Calculated properties

1. MgGa2SnN4 [Pmm2]: PET-MAD-S 1.6 (machine-learned potential) (remark: without LO-TO splitting) ω_max(Γ) 703 1/cm
2. Hf3TiCN3 [Amm2]: MACE-MPA-0 (machine-learned potential) (remark: without LO-TO splitting) ω_max(Γ) 599 1/cm
3. PtN2O2 [R-3m], at 3 gigapascals: rev-vdW-DF2 (remark: without LO-TO splitting) ω_max(Γ) 2345 1/cm
4. TaW [Fd-3m]: LDA (remark: without LO-TO splitting) ω_max(Γ) 201 1/cm